Formula & Space group & Theory & Calculated E$_{g}$ [eV] \\
\hline
CsNaZrF$_{6}$ & F$\bar{4}$3m & HSE06 hybrid DFT & 9.20 \\
CaB2C2 & P4/mbm & r2SCAN meta-GGA & 0.00 \\
Ba$_{2}$CaUO$_{6}$ & Fm$\bar{3}$m & r²SCAN+U & 2.75 \\
SrMgHf2O6 & R3 & PBE0 & 7.26 \\